{"compound": "ZrIrZnIn", "space_group": "F-43m", "system": "+2% uniaxial strain along [110], other dimensions held", "method": "DFT (PBEsol)", "DOS near E_F (about ±0.2 eV) [states/eV per atom]": 0.236, "avg. Fermi velocity v_F [10⁵ m/s]": 2.733, "strain energy E_s [meV/atom]": 4.834, "uniaxial stress (tension positive) [GPa]": 4.379}